At the PBEsol level, Si: silicon with 3 O added and 1 Si removed, structure dd0155 shows an energy referenced to the starting point of 1.08 eV.